Q: What does HSE06-D3(BJ)//r2SCAN+rVV10 give for an inhibitor layer of methoxytrimethylsilane (bound by SiMe3(OMe) + H* → SiC3H9* + CH4O) on amorphous Al₂O₃ film surface with an areal OH density of 7.2/nm² (1.11 nm² cell) (remark: r2SCAN+rVV10 missed its lab check on layers' densities and losses; one patch of a glass that a learned potential made; sensitive to the site; the slab has a lower form; this layer may not form)?
A: The reaction energy per added molecule from 0 to 0.9 per nm² is -0.68 eV, the reaction energy per added molecule from 0.9 to 1.8 per nm² is -0.70 eV, the reaction energy per added molecule from 1.8 to 2.7 per nm² is -0.55 eV and the reaction energy per added molecule from 2.7 to 3.6 per nm² is 0.17 eV.

Task: estimate the rev-vdW-DF2//r2SCAN+rVV10 result for an inhibitor layer of hexafluoroacetylacetone (enol) (bound by Hhfac + OH* → C5HO2F6* + H2O) on amorphous SiO2 with 4.1 OH per nm² (1.45 nm² cell) (remark: r2SCAN+rVV10 missed its lab check on layers' densities and losses; one patch of a glass that a learned potential made; the slab has a lower form; this layer may not form).
Answer: reaction energy per added molecule from 0 to 0.7 per nm² 0.10 eV, reaction energy per added molecule from 0.7 to 1.4 per nm² 0.49 eV and reaction energy per added molecule from 1.4 to 2.1 per nm² 0.25 eV

Q: What does r2SCAN+rVV10 give for an inhibitor layer of 1,2-ethanedithiol (bound by ethanedithiol → C2H5S2* + ½ H2) on bare Cu(111) (1.48 nm² cell) (remark: this method missed its lab check on layers' densities and losses)?
A: The reaction energy per added molecule from 0 to 0.7 per nm² is -1.85 eV, the reaction energy per added molecule from 0.7 to 1.3 per nm² is -1.81 eV, the reaction energy per added molecule from 1.3 to 2 per nm² is -1.79 eV, the reaction energy per added molecule from 2 to 2.7 per nm² is -1.77 eV, the reaction energy per added molecule from 2.7 to 3.4 per nm² is -1.64 eV and the reaction energy per added molecule from 3.4 to 4 per nm² is -1.20 eV.

Q: What does rev-vdW-DF2//r2SCAN+rVV10 give for an inhibitor layer of octylphosphonic acid (bound by OctPO3H2 → PC8H18O3* + ½ H2) on clean Mo(110) (1.54 nm² cell) (remark: r2SCAN+rVV10 missed its lab check on layers' densities and losses)?
A: The reaction energy per added molecule from 3.9 to 4.6 per nm² is -3.20 eV, the reaction energy per added molecule from 4.6 to 5.2 per nm² is -1.94 eV and the reaction energy per added molecule from 5.2 to 5.9 per nm² is -1.36 eV.

Q: What does RPBE//r2SCAN+rVV10 give for an inhibitor layer of methoxytrimethylsilane (bound by SiMe3(OMe) → SiC4H11O* + ½ H2) on clean W(110) (1.48 nm² cell) (remark: r2SCAN+rVV10 missed its lab check on layers' densities and losses; a molecule has in effect broken)?
A: The reaction energy per added molecule from 1.3 to 2 per nm² is 0.55 eV, the reaction energy per added molecule from 2 to 2.7 per nm² is 1.49 eV and the reaction energy per added molecule from 2.7 to 3.4 per nm² is 3.67 eV.

Q: What does r2SCAN+rVV10 give for an inhibitor layer of hexamethyldisilazane (bound by SiMe3(NHSiMe3) → Si2C6H18N* + ½ H2) on bare (100) face of TiN (1.78 nm² cell) (remark: this method missed its lab check on layers' densities and losses; its electronic state is in doubt)?
A: The reaction energy per added molecule from 0 to 0.6 per nm² is -1.01 eV, the reaction energy per added molecule from 0.6 to 1.1 per nm² is -1.23 eV, the reaction energy per added molecule from 1.1 to 1.7 per nm² is -1.33 eV and the reaction energy per added molecule from 1.7 to 2.2 per nm² is 1.48 eV.

Task: estimate the optB88-vdW//r2SCAN+rVV10 result for an inhibitor layer of butanoic acid (bound by nPrCOOH + OH* → C4H7O2* + H2O) on amorphous HfO₂ film surface with an areal OH density of 6.7/nm² (1.19 nm² cell) (remark: r2SCAN+rVV10 missed its lab check on layers' densities and losses; one patch of a glass that a learned potential made).
Answer: reaction energy per added molecule from 5 to 5.9 per nm² 0.36 eV

Q: What does RPBE//r2SCAN+rVV10 give for an inhibitor layer of pivalic acid (bound by tBuCOOH → C5H9O2* + ½ H2) on clean Ru(0001) (1.57 nm² cell) (remark: r2SCAN+rVV10 missed its lab check on layers' densities and losses)?
A: The reaction energy per added molecule from 0 to 0.6 per nm² is -0.54 eV, the reaction energy per added molecule from 0.6 to 1.3 per nm² is -0.36 eV, the reaction energy per added molecule from 1.3 to 1.9 per nm² is -0.18 eV, the reaction energy per added molecule from 1.9 to 2.5 per nm² is -0.39 eV, the reaction energy per added molecule from 2.5 to 3.2 per nm² is 0.89 eV and the reaction energy per added molecule from 3.2 to 3.8 per nm² is 2.73 eV.